First-principles data

Ta2CSe2 (P-3m1)
functional: r²SCAN+rVV10
average QTAIM atomic volume of Ta: 11.9 Å3
average QTAIM atomic volume of C: 12.0 Å3
average QTAIM atomic volume of Se: 25.2 Å3

AuBaGe₃Sr (Fmmm)
functional: r2SCAN
average QTAIM atomic volume of Ba: 27.0 Å3
average QTAIM atomic volume of Sr: 20.7 Å3
average QTAIM atomic volume of Au: 30.1 Å3
average QTAIM atomic volume of Ge: 27.1 Å3

C13H4BF10NO2S (P-1)
functional: r²SCAN+rVV10
average QTAIM atomic volume of C: 8.8 Å3
average QTAIM atomic volume of H: 5.1 Å3
average QTAIM atomic volume of B: 2.5 Å3
average QTAIM atomic volume of O: 18.6 Å3
average QTAIM atomic volume of N: 15.2 Å3
average QTAIM atomic volume of S: 5.6 Å3

AsGeTe₂Th₄ (P2/m)
functional: r²SCAN+rVV10
average QTAIM atomic volume of Th: 25.1 Å3
average QTAIM atomic volume of Ge: 30.3 Å3
average QTAIM atomic volume of As: 29.9 Å3
average QTAIM atomic volume of Te: 37.8 Å3

Fe₂GaSc (Pmma)
functional: r2SCAN
average QTAIM atomic volume of Sc: 11.9 Å3
average QTAIM atomic volume of Fe: 14.1 Å3
average QTAIM atomic volume of Ga: 21.7 Å3

Y2AgCuO4 (P-6m2)
functional: r2SCAN
average QTAIM atomic volume of Ag: 24.0 Å3
average QTAIM atomic volume of Y: 12.7 Å3
average QTAIM atomic volume of Cu: 19.2 Å3
average QTAIM atomic volume of O: 14.7 Å3

InN₂PZr₄ (P6̄m2)
functional: r2SCAN
average QTAIM atomic volume of Zr: 13.8 Å3
average QTAIM atomic volume of In: 28.5 Å3
average QTAIM atomic volume of P: 21.1 Å3
average QTAIM atomic volume of N: 13.0 Å3

CuF₆MgNi (P4₂nm)
functional: r²SCAN+U
average QTAIM atomic volume of Cu: 8.8 Å3
average QTAIM atomic volume of Mg: 4.5 Å3
average QTAIM atomic volume of Ni: 8.8 Å3
average QTAIM atomic volume of F: 12.9 Å3